Computed values

compound	symmetry	theory	result
O9SeThV2	Pbcm	r2SCAN shifted to the HSE06 gap	refractive index for 589 nm light polarised parallel to the a-axis 2.18; index of refraction for b-polarized light (589 nm) 2.24; refractive index n in the crystallographic c direction at λ = 589 nm 2.13
InRuO4	P21/c	r2SCAN shifted to the HSE06 gap	589 nm index of refraction with vibration direction approximately normal to (100) 3.20; index of refraction for b-polarized light (589 nm) 3.65; principal refractive index at 589 nm (axis inclined 4° to c) 3.72
CrMgMn3O8	Cm	r2SCAN+U shifted to the HSE06 gap	RI at 589 nm (vibration direction 28° from a) 2.26; principal refractive index at 589 nm (axis inclined 61° to c) 2.30; index of refraction for b-polarized light (589 nm) 2.38
Mo3O12Rb2Th	C2/c	r2SCAN shifted to the HSE06 gap	index of refraction for b-polarized light (589 nm) 1.98; principal refractive index at 589 nm (axis inclined 32° to c) 1.98; RI at 589 nm (vibration direction 17° from a) 2.01